(0001) surface of β-Si₃N₄ terminated by NH₂ (6.0 nm⁻²) and NH (6.0 nm⁻²), etch step (*N)SnF3 + H2O(g) → *NH + SnF3(OH)(g) (H2O breaking the last Sn-N back bond; once the site has reacted with 2 HF; Sn in place of the reacting Si atom; the site also has a dative bond to *NH; the site also has a dative bond to *NH2), 1.50 nm² supercell | HSE06-D3(BJ)//r2SCAN+rVV10 | theoretical band gap of the thin slab before the reaction step, including surface states 4.84 eV | HOMO level of the slab before the etch step (E_vac = 0) -5.92 eV | lowest unoccupied level of the slab relative to the vacuum level before reaction -1.08 eV | theoretical thin-slab E_gap incl. surface states after reaction and desorption of any volatile product 4.28 eV | slab HOMO energy vs. vacuum after reaction, with any gas-phase product removed -5.05 eV | lowest unoccupied energy level of the slab relative to vacuum after the reaction step and removal of any gaseous product -0.77 eV
noncrystalline SiO₂ surface with 4.1 OH per 100 Å², etch step (*O)2SiF2 + HCOOH(g) → (*O)SiF2(OCHO) + *OH (HCOOH breaking the Si-O back bond; once the site has reacted with 1 HF), cleavage of the 1.61 Å bond of the Si initially coordinated by F at 1.57 and 1.58 Å and O at 1.60 and 1.61 Å, cell area 1.45 nm² | HSE06-D3(BJ)//r2SCAN+rVV10 (remark: one patch of a glass that a learned potential made; one site of one small amorphous model; the surface is metastable, as it has a lower form) | theoretical band gap of the thin slab before the reaction step, including surface states 7.42 eV | HOMO level of the slab before the etch step (E_vac = 0) -8.96 eV | lowest unoccupied level of the slab relative to the vacuum level before reaction -1.54 eV | theoretical thin-slab band gap including surface states at the transition state 7.47 eV | theoretical energy gap E_g of the thin slab with its surface states after reaction, before product desorption 7.25 eV
H-terminated Si(100)-(2×1) (one H per dimer atom), etch step (*Si)2(*SiH)SiH + I(g) → (*Si)2(*SiH)Si• + HI(g) (I• taking H), 1.18 nm² supercell | HSE06-D3(BJ)//r2SCAN+rVV10 (remark: its k-points omit Γ, so the gap may be too wide) | theoretical band gap of the thin slab before the reaction step, including surface states 2.12 eV | HOMO level of the slab before the etch step (E_vac = 0) -5.50 eV | lowest unoccupied level of the slab relative to the vacuum level before reaction -3.38 eV | theoretical thin-slab E_gap incl. surface states after reaction and desorption of any volatile product 1.47 eV | slab HOMO energy vs. vacuum after reaction, with any gas-phase product removed -5.30 eV | lowest unoccupied energy level of the slab relative to vacuum after the reaction step and removal of any gaseous product -3.83 eV
hydrogen-passivated Si₀.₅Ge₀.₅(100)-2×1 surface with a single H bonded to every dimer atom, etch step (*GeH)(*Si)2SiH + HF(g) → (*GeH)(*Si)SiHF + *SiH (HF breaking the Si-Si back bond), Si site, nearest neighbors before the step: H 1.49 Å, Si 2.35 Å, Si 2.36 Å, Ge 2.46 Å, bond broken: 2.36 Å, cell area: 1.22 nm² | HSE06-D3(BJ)//r2SCAN+rVV10 (remark: its k-points omit Γ, so the gap may be too wide; one random arrangement of the alloy) | theoretical band gap of the thin slab before the reaction step, including surface states 2.07 eV | HOMO level of the slab before the etch step (E_vac = 0) -5.27 eV | lowest unoccupied level of the slab relative to the vacuum level before reaction -3.20 eV | theoretical thin-slab band gap including surface states at the transition state 2.08 eV | theoretical energy gap E_g of the thin slab with its surface states after reaction, before product desorption 2.14 eV